## RuAl$_2$ (Fddd), -1% (100) biaxial strain
MACE-MPA-0 (machine-learned potential) results
remark: without LO-TO splitting
highest Γ-point phonon frequency: 391 1/cm

## CuSc$_2$AsS$_2$ (I$\bar{4}$m2)
r²SCAN+D3(BJ)+SOC results
calculated band gap E$_g$: 1.02 eV

## MgZn$_5$S$_3$Te$_3$ (P3m1)
r²SCAN results
conduction-band effective mass: 0.18 mₑ

## Au$_2$CdGeSe$_2$S$_2$ (P1)
HSE results
density ρ: 6.382 g/cm^3
⟨d$_{NN}$⟩: 2.335 Å
unit cell dimension a: 6.364 Å
cell length b: 6.379 Å
unit-cell parameter c: 6.801 Å
average distance from the Au site to its 4 nearest neighbors: 2.795 Å

## Cs$_2$LiAgThO$_4$ (Cm), cell parameters taken from Rb$_2$LiAgThO$_4$
HSE results
calculated min. direct gap: 4.177 eV

## Sn$_3$Pb$_3$S$_2$Se$_4$ (C2), (010)-plane biaxial strain: +1%, cell clamped out of plane
TPSSh results
calculated band gap E$_g$: 0.42 eV

## Hf$_4$PtPd (P4/mmm)
TM results
D(E) averaged from about 0.2 eV below to about 0.2 eV above E$_F$: 0.540 states/eV per atom

## Lu$_6$WO$_{12}$ (R$\bar{3}$)
WC results
calculated band gap E$_g$: 2.71 eV